| Formula | Symmetry | Theory | Crystallographic density D_x [g cm⁻³] | Decomposition energy ΔE_d (compound minus competing phases) [meV atom⁻¹] | Cohesive energy of the solid [eV per atom] |
|---|---|---|---|---|---|
| CdIn7Ga2ON9 | Pmc21 | DFT (r2SCAN) | 6.77 | 45 | 3.78 |